Simulation summary

compound, system, method, remark, O 1s XPS binding energy shift (initial-state approximation) referenced to the mean of all O sites in the defect-free film [eV], defect-induced initial-state shift in the O 1s binding energy of the same atom [eV]
amorphous InGaZnO4 with a low mass density of 5.24 g cm⁻³, "O atom (bonded to 3 Ga; 3.75 Å from the defect) at interstitial H (charge -1; as a hydroxyl; nearest metals Zn at 2.4 Å, In at 2.6 Å, In at 3.0 Å, Ga at 3.2 Å and Ga at 3.2 Å)", r2SCAN, "not checked against measurements; a learned potential made the glass; metals trap two of the electrons, and in HSE06 such forms are almost never as stable as charge +1; includes a lasting rearrangement of the glass; without the cell's charged background, about 0.2 eV higher per unit of positive charge; with the core hole its sign may differ", 0.69, 0.04